DFT results

| crystal | symmetry | method | effective mass of electrons [mₑ] |
|---|---|---|---|
| Mg<sub>4</sub>ZnS<sub>2</sub>Te<sub>3</sub> | Imm2 | r2SCAN | 0.23 |